Computed values

HSE06 run on Li2Na2KRb3Te4 [#42] finished: length of lattice vector a = 10.12 Å, b-axis lattice constant = 10.12 Å, lattice constant c = 16.27 Å, crystal density = 3.451 g/cm3, ⟨dNN⟩ = 3.243 Å
PET-MAD-S 1.6+D3(BJ) (machine-learned potential) run on C6H2B2Cl2Se4 [#2], external pressure of 2 GPa finished: volume = 16.5 Å^3/atom